* beta-PtI2 [P21/c], (100) surface, ending in I over Pt, I and I, from the bulk band edges: r2SCAN+rVV10 ionization energy 5.63 eV
* Ba4Ti3O10 (001) [#139], BaO-terminated, with TiO2 beneath, from the bulk band edges: r²SCAN ionization energy 3.12 eV
* BaMn(PO4)F2 (12-1) [#14], O-terminated, with O, BaOF, O (out of OF) and P beneath, from the bulk band edges: HSE06 ionization energy 7.76 eV
* Zn4O3S [I-42m], (102) surface, ending in Zn over Zn2O3S, from the bulk band edges: HSE06 ionization energy 6.90 eV
* SrCa2Bi2 (10-11) [#164], Ca-terminated, with Bi beneath, from the bulk band edges: HSE06 ionization energy 3.44 eV
* AgGaTeS (110) [#24], S-terminated, with AgGa beneath, from the bulk band edges: r2SCAN+rVV10 ionization energy 5.67 eV
* Cu2In2Te3S (001) [#5], terminated by half a layer of Te, with Cu beneath, from the bulk band edges: HSE06 ionization energy 5.43 eV
* Ca2Hf7O16 (0001) [#148], terminated by 3 O, with 3 Hf beneath, from the bulk band edges: HSE06 ionization energy 7.26 eV